DFT-r2SCAN predicts that Ca2Mn3O8 (space group C2/m, #12) has a ΔE_f of -2.52 eV atom⁻¹.